We ran WC on CeSH (P6$_3$/mmc) (on the lattice of CeSeH) and found that its total magnetic moment per atom is 0.3 μB/atom.

When CaYAgS$_3$ (C2/m) is calculated with r2SCAN, the average electron effective mass is 0.44 m_e.